Calculated properties

the gas-phase ion-pair formation e⁻ + La(NH2)(OiPr)2 → La(OiPr)2⁺ + NH2⁻ + e⁻ was studied in PBE0-D3(BJ)//ωB97X-D3(BJ) (remark: not checked against measurements), where its thermodynamic threshold (T = 0 K) equals 7.87 eV.